CH$_{3}$CCC(CH$_{3}$)O* on Mo(110) was studied in detailed balance with unit sticking on RPBE//rev-vdW-DF2 (remark: the same calculation in rev-vdW-DF2 missed its lab check on binding energies), where its log10(k$_{des}$/s⁻¹) at 200 °C equals -14.8, its log10(k$_{des}$/s⁻¹) at 300 °C equals -8.7 and its log10(k$_{des}$/s⁻¹) at 400 °C equals -4.5.
Within detailed balance with unit sticking on rev-vdW-DF2, BH$_{3}$* on Ru(0001) (remark: this method missed its lab check on binding energies) is found to have a log10(k$_{des}$/s⁻¹) at 200 °C of -15.0, a log10(k$_{des}$/s⁻¹) at 300 °C of -9.5 and a log10(k$_{des}$/s⁻¹) at 400 °C of -5.6.